Q: What does r²SCAN+rVV10 give for trigonal Sb2Te(0001)/tetragonal Ga2AsP(001) [zincblende (100)], coincidence cell 4?
A: The shortest distance across is 2.67 Å and the interface dipole is -0.211 eV.

Task: estimate the r²SCAN+rVV10 result for tetragonal YB4(100)/rhombohedral Sb2TeSe2(0001).
Answer: shortest distance across 2.24 Å and interface dipole -1.09 eV

Q: What does r²SCAN+rVV10 give for orthorhombic PtSi(011)/orthorhombic TaVO5(100)?
A: The shortest distance across is 1.63 Å and the interface dipole is -0.903 eV.

Task: estimate the r²SCAN+rVV10 result for Cmcm CaTi2O4(001) on Fm-3m LiBr(110).
Answer: shortest distance across 1.82 Å and interface dipole -0.0942 eV